First-principles data

We ran r²SCAN on HSE06 geometries on the P–La complex (P_Si–La_Hf) in hafnon (HfSiO4) (charge +1, spin 1/2, about C2v symmetry) (remark: not a gapped ground state in this method) and found that its net spin magnetization summed over all Hf sites is -0.03 electrons, its net spin magnetization summed over all La sites is 0.02 electrons, its net spin magnetization summed over all O sites is 1.02 electrons, its net spin magnetization summed over all P sites is 0.00 electrons and its net spin magnetization summed over all Si sites is -0.02 electrons. We ran HSE06 on the Y–Sc complex (Y_Zr–Sc_Hf) in HfZrO4 (Pc) (polar orthorhombic phase, Hf and Zr in alternate (001) planes, charge -1, spin 1/2, about C1 symmetry) (remark: this charge is never the stable one) and found that its net spin magnetization summed over all Hf sites is -0.01 electrons, its net spin magnetization summed over all O sites is 1.04 electrons, its net spin magnetization summed over all Sc sites is -0.01 electrons, its net spin magnetization summed over all Y sites is 0.00 electrons and its net spin magnetization summed over all Zr sites is -0.01 electrons. We ran r²SCAN on HSE06 geometries on the N–Nb complex (N_i–Nb_Hf) in monoclinic HfO2 (charge -1, spin 1/2, about C1 symmetry) (remark: this charge is never the stable one) and found that its net spin magnetization summed over all Hf sites is 0.04 electrons, its net spin magnetization summed over all N sites is 0.02 electrons, its net spin magnetization summed over all Nb sites is 0.77 electrons and its net spin magnetization summed over all O sites is 0.16 electrons.